Simulation summary

crystal & theory & remark & Si-Br distance in the transition state (breaking bond) [Å] & magnitude of the transition state's imaginary frequency (rigid slab) [cm-1] & net Bader charge on the adsorbate in the transition state [e] & zero-point correction to the forward barrier [eV] \\
\hline
Br atom transfer from adsorbed SiBr$_3$I to the Si-terminated Mo$_5$Si$_3$(110) surface, leaving SiBr$_2$I* & rev-vdW-DF2 & DFT didn't follow the whole path & 2.29 & 29 & -0.29 & -0.01 \\